First-principles data

- Si: silicon with 2 Si and 1 Sn added, structure a9321f: PBEsol relative energy (starting structure = 0) -0.88 eV
- MgO: MgO with 2 B, 1 C and 1 O added, and 2 Mg removed, in charge state +1, structure 666b25: PBEsol relative energy (starting structure = 0) -0.22 eV
- SiC: 4H-SiC with 3 Cl and 1 Si added, in charge state +2, structure e10ee6: PBEsol relative energy (starting structure = 0) -2.45 eV
- HfO2: monoclinic HfO2 with 1 O and 3 H added, in charge state −1, structure 245a16: PBEsol relative energy (starting structure = 0) -2.49 eV